{"formula": "V₂GaO₄", "sg": "C2/c, #15", "xc": "r2SCAN+U", "stabilization energy of the best altermagnetic state over the best non-altermagnetic state [meV per magnetic atom]": -23.5}
{"formula": "FeDyC", "sg": "P4₂/mmc, #131", "xc": "r2SCAN", "stabilization energy of the best altermagnetic state over the best non-altermagnetic state [meV per magnetic atom]": -154.8}
{"formula": "Ti₃O₄", "sg": "P4₂/mnm, #136", "xc": "r2SCAN+U", "stabilization energy of the best altermagnetic state over the best non-altermagnetic state [meV per magnetic atom]": -47.3}